DFT results

| Compound | Functional | Remark | Result |
|---|---|---|---|
| amorphous Ge18.7Ta12.5O68.8 | r2SCAN+rVV10 | a learned potential made the glass; this method failed its lab check; its conductivities tend to be low | vibrational thermal conductivity at 100 K in the Allen–Feldman model 0.333 W/(m·K); vibrational thermal conductivity at 150 K in the Allen–Feldman model 0.431 W/(m·K); vibrational thermal conductivity at 200 K in the Allen–Feldman model 0.495 W/(m·K); vibrational thermal conductivity at 250 K in the Allen–Feldman model 0.541 W/(m·K); vibrational thermal conductivity at 400 K in the Allen–Feldman model 0.622 W/(m·K); vibrational thermal conductivity at 500 K in the Allen–Feldman model 0.650 W/(m·K) |
| amorphous Hf22.8Al5.5Zr4.2Lu2.1O65.4 | r²SCAN | a learned potential made the glass | dielectric constant κ (static) 18.240 |